First-principles data

niobium disilicide (#151), neutral point defect V_Nb, 27-atom cell, Si-rich growth conditions
functional: DFT (r2SCAN)
E_form: 2.6 eV

Al2Au4ScMg (#166), neutral point defect Au_Sc, relative to the pure elements, supercell of 32 atoms
functional: hybrid DFT (HSE06)
remark: doubtful: it includes the strain energy of another functional's geometry
E_form: 2.2 eV

MoZrSeTe3 (#156), neutral point defect V_Zr, relative to the pure elements, supercell of 24 atoms
functional: r2SCAN+SOC
remark: doubtful: it includes the strain energy of another functional's geometry
E_form: 4.1 eV

SnAlBaH (#156), neutral point defect V_Sn, relative to the pure elements, supercell of 36 atoms
functional: DFT (PBEsol)
remark: doubtful
E_form: 2.6 eV